Calculated properties

Li₂Al₂SSe₃ (C2, no. 5) | PBEsol | electron effective mass m*: 0.41 m_0
Ba2Sr2AsSbBr2 (P2/m) | r2SCAN | electron effective mass m*: 0.44 m_0
Ti₂Pt₂GaSb (I-42d, no. 122) | PBEsol (remark: doubtful) | electron effective mass m*: 0.61 m_0
In₂PbGeI₄Br₂ (Cm, no. 8) | HISS | electron effective mass m*: 0.45 m_0